DFT results

Calculations on HfTi5N5 (#8) with r2SCAN yield an E_form of -1.8 eV per atom.